DFT results

r2SCAN run on columbite calcium metaniobate finished: electronic permittivity = 4.37, lowest optical vibration at Γ = 59 cm⁻¹, highest vibration at Γ, with the longitudinal shift = 906 cm⁻¹, lowest polar vibration = 108 cm⁻¹, static birefringence = 0.79
r²SCANh run on LaNF2 [Immm] finished: electronic permittivity = 2.37, lowest optical vibration at Γ = 55 cm⁻¹, highest vibration at Γ, with the longitudinal shift = 1554 cm⁻¹
r2SCAN run on zincblende aluminium nitride finished: electronic permittivity = 4.25, lowest optical vibration at Γ = 665 cm⁻¹, highest vibration at Γ, with the longitudinal shift = 913 cm⁻¹, mean frequency of the polar vibrations = 665 cm⁻¹ [measured: electronic permittivity = 4.2 (zinc blende)]
r²SCAN+U run on WTiO5 [I-4] finished: electronic permittivity = 5.63, lowest optical vibration = -122 cm⁻¹, highest vibration at Γ, with the longitudinal shift = 1017 cm⁻¹, largest principal refractive index = 2.39, largest principal Born charge of W = 11.82 e
r²SCANh run on barium metatantalate [C2/m] finished: electronic permittivity = 3.53, lowest optical vibration at Γ = 81 cm⁻¹, highest vibration at Γ, with the longitudinal shift = 893 cm⁻¹
HSE06 run on Th2CuAgN2S2 [P-4m2] finished: electronic permittivity = 7.58, lowest optical vibration at Γ = -43 cm⁻¹, highest vibration at Γ, with the longitudinal shift = 651 cm⁻¹
r2SCAN run on Cs4OF2 [Cmmm] finished: electronic permittivity = 3.13
HSE06, on the structure from r²SCAN+U run on MoTiGdO6 [Pna21] finished: electronic permittivity = 5.51
r2SCAN run on B2P2O7F2 [R-3] finished: electronic permittivity = 2.34, lowest optical vibration at Γ = 118 cm⁻¹, highest vibration at Γ, with the longitudinal shift = 1338 cm⁻¹
r²SCANh run on Zn3Te2S [P21] finished: electronic permittivity = 6.67, lowest optical vibration at Γ = 42 cm⁻¹, highest vibration at Γ, with the longitudinal shift = 314 cm⁻¹
r2SCAN run on Zn7Ba3O10 [Pnnm] finished: electronic permittivity = 4.23, lowest optical vibration at Γ = 13 cm⁻¹, highest vibration at Γ, with the longitudinal shift = 660 cm⁻¹, mean frequency of the polar vibrations = 177 cm⁻¹
PBE0 run on NbZrLaO6 [P312] finished: electronic permittivity = 4.04, lowest optical vibration at Γ = 66 cm⁻¹, highest vibration at Γ, with the longitudinal shift = 737 cm⁻¹